DFT results

Task: estimate the PET-OMat-S (machine-learned potential) result for monoclinic tin germanide SnGe [C2/m, no. 12].
Answer: energy of formation 0.1 eV per atom

Task: estimate the DFT-LDA result for Ta2WSi6 [C222] (remark: doubtful: it includes the strain energy of another functional's geometry).
Answer: energy of formation -0.5 eV per atom

Task: estimate the SevenNet-0 (machine-learned potential) result for trigonal W-Ta-Fe compound W3TaFe8 [P3m1, no. 156].
Answer: energy of formation -0.2 eV per atom

Q: What does SCAN give for trigonal tantalum niobium germanide TaNbGe [P3m1, no. 156]?
A: The energy of formation is 0.0 eV per atom.

Task: estimate the r2SCAN meta-GGA result for rhombohedral barium aluminum hafnium oxide BaAl2HfO6 [R32, no. 155] (remark: doubtful: it includes the strain energy of another functional's geometry).
Answer: energy of formation -3.2 eV per atom

Task: estimate the GGA-PBE result for orthorhombic AlGaPSb [Pmm2, no. 25].
Answer: energy of formation -0.3 eV per atom

Q: What does rSCAN give for Ta3NbAl4 [I4/mmm] (remark: doubtful: it includes the strain energy of another functional's geometry)?
A: The energy of formation is -0.3 eV per atom.

Task: estimate the GGA-PBEsol result for tetragonal SnGeSi14 [P-42m, no. 111].
Answer: energy of formation 0.0 eV per atom

Q: What does MACE-MPA-0 (machine-learned potential) give for In3P2As [P3m1]?
A: The energy of formation is -0.2 eV per atom.

Q: What does PET-MAD-S 1.6 (machine-learned potential) give for monoclinic gallium aluminum nitride Ga5AlN6 [Cm, no. 8]?
A: The energy of formation is -0.8 eV per atom.

Task: estimate the PBE+U result for Ag2Cr2MnO7 [P-421m].
Answer: energy of formation -1.4 eV per atom

Q: What does GGA-PBEsol give for tetragonal thallium indium phosphide TlInP2 [P4/mmm, no. 123]?
A: The energy of formation is 0.2 eV per atom.

Q: What does PET-MAD-S 1.6 (machine-learned potential) give for orthorhombic tantalum niobium carbide TaNb3C4 [Cmmm, no. 65]?
A: The energy of formation is -0.7 eV per atom.

Q: What does rev-vdW-DF2 give for trigonal Al3B3N5Sb [P3m1, no. 156]?
A: The energy of formation is -0.2 eV per atom.

Task: estimate the vdW-DF-C09 result for tetragonal tin lead silicide SnPbSi14 [P-42m, no. 111] (remark: doubtful: it includes the strain energy of another functional's geometry).
Answer: energy of formation 0.1 eV per atom

Task: estimate the GGA-PBE result for tetragonal Nd-V-Cd compound Nd3V4Cd3 [I-4, no. 82].
Answer: energy of formation 0.3 eV per atom

Q: What does r2SCAN+D3(BJ) give for In3Ga2AlP6 [C2]?
A: The energy of formation is -0.5 eV per atom.

Task: estimate the GGA-PBE result for orthorhombic potassium lanthanum titanium oxide KLaTi2O6 [Amm2, no. 38] (remark: doubtful).
Answer: energy of formation -3.1 eV per atom

Q: What does rSCAN give for hexagonal V3Au2S6Te [P-62m, no. 189] (remark: doubtful: it includes the strain energy of another functional's geometry)?
A: The energy of formation is -0.8 eV per atom.

Task: estimate the GGA-PBEsol result for monoclinic ruthenium palladium iridium germanide RuPdIr2Ge4 [Pm, no. 6].
Answer: energy of formation -0.4 eV per atom

Task: estimate the rev-vdW-DF2 result for hexagonal W2S3Se [P-6m2, no. 187] (P-6m2-type order, 15% pairs of dissimilar atoms) (remark: doubtful: it includes the strain energy of another functional's geometry).
Answer: energy of formation -0.9 eV per atom

Task: estimate the rSCAN result for Mg3P2 [Pn-3m] (remark: doubtful: it includes the strain energy of another functional's geometry).
Answer: energy of formation -0.6 eV per atom
As measured, Mg3P2 (Ia-3) has a formation enthalpy of -464.6 kJ/mol (298 K, relative to white phosphorus).

Q: What does DFT-LDA give for tetragonal cadmium manganese telluride CdMnTe2 [P4/mmm, no. 123] (remark: not the ground state)?
A: The energy of formation is -0.1 eV per atom.

Task: estimate the PBE+D3(BJ) result for orthorhombic CdSrAsBr [Pmm2, no. 25].
Answer: energy of formation -1.0 eV per atom

Q: What does GGA-PBEsol give for cubic Li6NBr3 [Fm-3m, no. 225]?
A: The energy of formation is -1.1 eV per atom.

Task: estimate the r2SCAN meta-GGA result for tetragonal barium zirconium titanium oxide Ba4Zr3TiO12 [P4/mmm, no. 123].
Answer: energy of formation -3.5 eV per atom

Q: What does DFT-LDA give for Ti3VSi4 [Pmmm]?
A: The energy of formation is -0.6 eV per atom.

Q: What does PBE+U give for triclinic lithium iron cobalt oxide Li3Fe4CoO8 [P-1, no. 2]?
A: The energy of formation is -1.8 eV per atom.

Task: estimate the GGA-PBEsol result for monoclinic cobalt tantalum zirconium silicide Co4TaZrSi4 [C2/m, no. 12].
Answer: energy of formation -0.7 eV per atom

Q: What does PET-OMat-S (machine-learned potential) give for trigonal molybdenum niobium nitride MoNb2N3 [P-3m1, no. 164]?
A: The energy of formation is -0.6 eV per atom.

Task: estimate the WC result for Ti6VSiC4 [P-6m2] (remark: doubtful: it includes the strain energy of another functional's geometry).
Answer: energy of formation -0.7 eV per atom

Q: What does PET-OMat-S+D3(BJ) (machine-learned potential) give for trigonal indium gallium nitride In2GaN3 [P3m1, no. 156]?
A: The energy of formation is -0.2 eV per atom.